DFT results

compound; symmetry; system; experimental value; functional; result
TiS2; P-3m1; -; density = 3.27 g/cm³ (C6), cohesive energy = 4.94 eV per atom (heats of formation); r2SCAN meta-GGA; "mass per unit volume 3.07 g cm⁻³; cohesive energy 5.03 eV atom⁻¹"
Zr2SeS; P42/n, no. 86; -; -; r2SCAN meta-GGA; "mass per unit volume 5.33 g cm⁻³; formation energy with respect to competing phases 387 meV per atom; cohesive energy 5.54 eV atom⁻¹; total density of states (TDOS) at E_F 0.59 per eV per atom"
Ti8MoC6Sb2; Pc, no. 7; -; -; r2SCAN meta-GGA; "mass per unit volume 5.75 g cm⁻³; formation energy with respect to competing phases 18 meV per atom; cohesive energy 6.34 eV atom⁻¹; total density of states (TDOS) at E_F 0.38 per eV per atom"
ScSiTe; P-3m1; -; -; r²SCAN+rVV10; "mass per unit volume 4.59 g cm⁻³; formation energy with respect to competing phases 230 meV per atom; cohesive energy 4.61 eV atom⁻¹; total density of states (TDOS) at E_F 0.22 per eV per atom"
NiIn3V4O16; P-1, no. 2; -; -; r²SCAN+U; "mass per unit volume 4.61 g cm⁻³; formation energy with respect to competing phases 42 meV per atom"
Ba2MgGe2; P4/mbm, no. 127; -; -; r²SCANh; "mass per unit volume 4.73 g cm⁻³; formation energy with respect to competing phases 208 meV per atom"
Cd8SbAs15; C2, no. 5; spin-paired calculation; -; r²SCAN+rVV10; "mass per unit volume 5.87 g cm⁻³; cohesive energy 2.59 eV atom⁻¹"
CsCdAs; P63/mmc, no. 194; -; -; r²SCAN+rVV10; "mass per unit volume 5.17 g cm⁻³; formation energy with respect to competing phases 42 meV per atom; cohesive energy 2.25 eV atom⁻¹"
Hf(CN2)2; P42/mnm, no. 136; -; -; r2SCAN meta-GGA; "mass per unit volume 3.60 g cm⁻³; formation energy with respect to competing phases 62 meV per atom; cohesive energy 6.42 eV atom⁻¹"
As4S4; C2/c, no. 15; -; As4S4 (α, P21/c): density = 3.506 g/cm³ (292 K); r²SCAN+rVV10; "mass per unit volume 3.54 g cm⁻³; formation energy with respect to competing phases -8 meV per atom; cohesive energy 3.23 eV atom⁻¹"
AuI; Cmcm, no. 63; -; AuI (P42/ncm): density = 8.25 g/cm³ (293 K, pycnometry); rev-vdW-DF2; "mass per unit volume 8.71 g cm⁻³; formation energy with respect to competing phases 91 meV per atom; total density of states (TDOS) at E_F 0.16 per eV per atom"
ZnSnF4; C2/c, no. 15; -; -; DFT (PBEsol); "mass per unit volume 5.44 g cm⁻³; formation energy with respect to competing phases 15 meV per atom"
KNaLa2V2O8; P21/m, no. 11; -; -; r2SCAN meta-GGA; "mass per unit volume 5.07 g cm⁻³; formation energy with respect to competing phases 42 meV per atom; cohesive energy 5.95 eV atom⁻¹"
Ag3Nb4S8; P63mc, no. 186; -; -; r2SCAN meta-GGA; "mass per unit volume 5.47 g cm⁻³; formation energy with respect to competing phases 6 meV per atom; cohesive energy 4.86 eV atom⁻¹; total density of states (TDOS) at E_F 0.26 per eV per atom"
CsY3N3; I4/mmm, no. 139; spin-paired calculation; -; r²SCAN+rVV10; "mass per unit volume 3.81 g cm⁻³; cohesive energy 5.53 eV atom⁻¹; total density of states (TDOS) at E_F 0.203 per eV per atom"
SbBO4; I41/amd, no. 141; -; -; r2SCAN meta-GGA; "mass per unit volume 6.06 g cm⁻³; cohesive energy 5.14 eV atom⁻¹"
MnNi2Pt3; Cmmm, no. 65; -; -; r2SCAN meta-GGA; "mass per unit volume 15.39 g cm⁻³; formation energy with respect to competing phases 2 meV per atom; cohesive energy 5.28 eV atom⁻¹; total density of states (TDOS) at E_F 0.58 per eV per atom"
Rb2NiSe2; Immm, no. 71; -; -; r2SCAN meta-GGA; "mass per unit volume 4.58 g cm⁻³; formation energy with respect to competing phases 14 meV per atom; cohesive energy 3.18 eV atom⁻¹"
Al2CS; I-42d, no. 122; -; -; r2SCAN meta-GGA; "mass per unit volume 2.67 g cm⁻³; formation energy with respect to competing phases -23 meV per atom; cohesive energy 5.16 eV atom⁻¹"
Zn8Ga2O11; P-3m1, no. 164; -; -; r2SCAN meta-GGA; "mass per unit volume 6.45 g cm⁻³; formation energy with respect to competing phases 126 meV per atom; cohesive energy 3.92 eV atom⁻¹"
CsAgZrS3; Cmcm, no. 63; -; -; r2SCAN meta-GGA; "mass per unit volume 4.62 g cm⁻³; formation energy with respect to competing phases 37 meV per atom; cohesive energy 4.37 eV atom⁻¹"
Ra2CdO3; C2/c, no. 15; -; -; r²SCAN+rVV10; "mass per unit volume 8.40 g cm⁻³; formation energy with respect to competing phases 1 meV per atom; cohesive energy 4.38 eV atom⁻¹"
anatase HfO2; -; -; "HfO2 (phase not stated): cohesive energy = 7.815 eV per atom (heats of formation); HfO2 (tetragonal, P42/nmc): density = 10010 kg/m³"; r2SCAN meta-GGA; "mass per unit volume 8.32 g cm⁻³; formation energy with respect to competing phases 33 meV per atom; cohesive energy 7.78 eV atom⁻¹"
Na3Dy4Cu24PdO32; Cm, no. 8; -; -; r²SCAN+U; "mass per unit volume 6.88 g cm⁻³; formation energy with respect to competing phases 57 meV per atom"
GaBF4; Pnma, no. 62; -; -; r2SCAN meta-GGA; "mass per unit volume 3.12 g cm⁻³; formation energy with respect to competing phases 14 meV per atom; cohesive energy 4.68 eV atom⁻¹"
HgScIO6; P312; -; -; r²SCAN+rVV10; "mass per unit volume 6.62 g cm⁻³; formation energy with respect to competing phases -4 meV per atom; cohesive energy 3.96 eV atom⁻¹"
AgMgAlTe3; C2221, no. 20; -; -; r²SCAN+rVV10; "mass per unit volume 4.80 g cm⁻³; formation energy with respect to competing phases 7 meV per atom; cohesive energy 3.29 eV atom⁻¹"
SnTe3; R-3m; -; -; r2SCAN meta-GGA; "mass per unit volume 6.60 g cm⁻³; formation energy with respect to competing phases 134 meV per atom; cohesive energy 2.52 eV atom⁻¹; total density of states (TDOS) at E_F 0.63 per eV per atom"
Mg3TeSe2; P-3m1, no. 164; -; -; r2SCAN meta-GGA; "mass per unit volume 4.43 g cm⁻³; formation energy with respect to competing phases 62 meV per atom; cohesive energy 3.35 eV atom⁻¹"
Sn(CO3)2; P21/c, no. 14; -; -; r2SCAN meta-GGA; "mass per unit volume 3.90 g cm⁻³; cohesive energy 5.45 eV atom⁻¹"
AgBeAlTe3; Cc; -; -; r²SCAN+rVV10; "mass per unit volume 5.31 g cm⁻³; formation energy with respect to competing phases 27 meV per atom; cohesive energy 3.43 eV atom⁻¹"
Pt10As3Te17; P-1, no. 2; spin-paired calculation; -; r2SCAN meta-GGA; "mass per unit volume 9.67 g cm⁻³; cohesive energy 3.87 eV atom⁻¹; total density of states (TDOS) at E_F 0.23 per eV per atom"